one-shot HSE06 on r2SCAN+rVV10 orbitals and geometries run on a free-standing (111) film of 5 cation layers cut from non-polar orthorhombic (Pbcn) Hf0.5Zr0.5O2, indexed on a 4.9 × 5.7 × 5.2 Å cell, Hf and Zr in alternate planes, with 4 H2O taken up on each face per 48 Å² cell (remark: not checked against measurements; some molecules are loosely bound and turn easily; sensitive to the arrangement of H) finished: ionisation potential shift relative to the clean slab (measured from the bulk valence band maximum, averaged over the two faces) = -0.72 eV
r²SCAN run on the hcp Os(0001) / fcc Rh(111) junction, listed from the bottom up, strained by up to 0.9%, close-packed rows parallel (remark: an idealized interface) finished: interplanar spacing across the interface between the lower Os and upper Rh crystals = 2.16 Å, shortest Os-Rh nearest-neighbor distance across the Rh-on-Os interface = 2.67 Å
scalar-relativistic CCSD(T) run on an isolated pair of neutral Cl and Pb atoms, lowest electronic state found, relative to the separate atoms (remark: not checked against measurements; less sure, as one determinant describes the pair poorly) finished: potential energy of interaction with the atoms 0.5 Å apart = 1994.2 eV
r²SCAN run on C interstitial near the SiO2/4H-SiC(11-20) interface, 0.9 Å into the amorphous SiO2 from interface 1, bonded to 1 C + 1 O at charge +2, bonded to 1 O at charge -2 (remark: one site in one model; shallow levels aren't counted; includes a wider rearrangement of the stack; the defect moves or rebonds away from this site) finished: lowest-energy charge state throughout the 4H-SiC gap = 0.00 e
r2SCAN+rVV10 run on O3 over chlorinated rutile TiO2(110) bearing Cl at 2.6 nm⁻² in terminal and 2.6 nm⁻² in bridging sites, molecular adsorbate, areal density 0.87 nm⁻² finished: shortest adsorbate–surface O–Ti distance = 2.29 Å, largest adsorption-induced change in O-O bond length = 0.021 Å
DD-r2SCAN run on beta-Si3N4 (P63/m), Os on Si's site, net spin 2 μB at charge -4 and 1 μB at charge -5, in a metastable form at charge -5 (remark: one charge is never the lowest (negative U); the spin is unsure; an unsure charge correction; such barriers missed their lab check, and real ones can be far lower) finished: E_b,n (classical, CC diagram, q = -4 before capture) = 0.00 eV, electron capture barrier from Marcus theory (initial charge state -4) = 0.00 eV
harmonic transition-state theory on r2SCAN+rVV10//rev-vdW-DF2 run on splitting of molecularly adsorbed H2 into 2 H adatoms on the Si-terminated (112) facet of tetragonal-phase WSi2 (remark: the same calculation in rev-vdW-DF2 missed its lab check on barriers) finished: 200 °C forward rate constant, log10(k/s⁻¹) = 3.8, 300 °C forward rate constant, log10(k/s⁻¹) = 4.8, 400 °C forward rate constant, log10(k/s⁻¹) = 5.4, log10 of the reverse reaction rate per site in s⁻¹ at unit coverages and 300 °C = -3.0, log10 of the reactive sticking probability at 300 °C = -6.5
r2SCAN-D4//ωB97X-D3(BJ) run on gas-phase abstraction Mo(PhEt)2 + H → Mo(cyclo[C(CHCH3)CHCHCHCHCH])(PhEt) + H2, PhEt: ethylbenzene (remark: the same calculation in ωB97M-V missed its lab check on transition metals' reaction enthalpies) finished: 298 K reaction enthalpy = -85.5 kJ/mol
detailed balance with unit sticking on optB88-vdW//rev-vdW-DF2 run on MoO2(acac)2 adsorbed on Mo(111), acac: acetylacetonate (remark: the same calculation in rev-vdW-DF2 missed its lab check on binding energies; some starts fell apart, so it may be short-lived) finished: log10 k_des(200 °C) in s⁻¹ = -50.6, log10 k_des(300 °C) in s⁻¹ = -37.8, log10 k_des(400 °C) in s⁻¹ = -28.9
RPBE run on Mo_4 on clean Ti-terminated TiN(111), lowest-energy geometry found, no chemical reaction with the support (remark: the same calculation in r2SCAN+rVV10 missed its lab check; the program warned about an electronic state; the slab's magnetism may be an artefact) finished: cluster binding energy per atom vs. separated adatoms on the surface (positive = bound) = 0.89 eV, E_(N−1) + E_1 − E_N (adsorbed clusters and isolated adatom) = 1.28 eV
r²SCAN run on bismuth solute at the Σ11[1-10](113) symmetrical tilt grain boundary in face-centered cubic copper, most stable site, solute coverage of 1 atom per 0.85 nm² finished: shortest Bi-Cu distance from the solute = 2.66 Å, Bi solute charge from Bader analysis = 0.14 e, V_Vor(Bi solute) = 14.2 Å^3
r²SCAN run on Al-terminated θ-CuAl2(110) / 4 atomic planes of Mo2N (fcc metal with ordered N in half of its octahedral holes)(001) / Al-terminated θ-CuAl2(110) junction, bottom-up layer order, 5:6:5 surface meshes in the common cell, largest strain 3.2%, in-plane misorientation of close-packed rows 16° between layers 1 and 2 and 16° between layers 2 and 3 (remark: an idealized interface; a lower structure may exist) finished: interfacial separation between Mo2N and the overlying CuAl2 = 2.02 Å, minimum N–Al separation across the Mo2N/upper CuAl2 interface = 2.03 Å, minimum N–Cu separation across the Mo2N/upper CuAl2 interface = 2.70 Å, minimum Mo–Al separation across the Mo2N/upper CuAl2 interface = 2.58 Å, minimum Mo–Cu separation across the Mo2N/upper CuAl2 interface = 2.65 Å
RPBE-D3//r2SCAN+rVV10 run on ZrCl4 adsorbate on the clean (110) face of rutile-structured SnO2, molecular adsorbate, areal density 0.78 nm⁻² (remark: not checked against measurements; partly dissociated, with a bond stretched by over 18%; depends on the slab's thickness; at best metastable, as a reacted form is lower in r2SCAN+rVV10) finished: adsorption energy, defined as E(adsorbate/surface) − E(surface) − E(free adsorbate) = -2.49 eV
transition-state theory on PBEsol run on a single Mo adatom at a close-packed step of Rh(100) (remark: the same calculation in r2SCAN+rVV10 missed its lab check on barriers) finished: on-terrace surface-diffusion hopping rate per path at 25 °C = 6.8e-11 s⁻¹, on-terrace surface-diffusion hopping rate per path at 100 °C = 2.4e-06 s⁻¹, on-terrace surface-diffusion hopping rate per path at 250 °C = 0.36 s⁻¹, on-terrace surface-diffusion hopping rate per path at 400 °C = 270 s⁻¹
ωB97M-V//ωB97X-D3(BJ) run on gas-phase dissociation CH2=C=O⁺ → CO + CH2⁺, parent molecule: ketene (remark: not checked against measurements) finished: ΔE of dissociation at 0 K = 4.14 eV
RPBE//r2SCAN+rVV10 run on Si(100)-(2×1), with one H on each dimer atom, etch step H2O2(g) → H2O (near the surface, with no covalent bond to it) + O (on its neighbour Si and the site's own Si), with the surface's Si-Si (the named bond) parted (the first reaction of H2O2 near the Si-Si back bond of (*Si)2(*SiH)SiF), 1.18 nm² cell (remark: not checked against measurements) finished: E_ads before reaction (negative = bound) = 0.10 eV, energy of reaction, separated reactants to product = -4.25 eV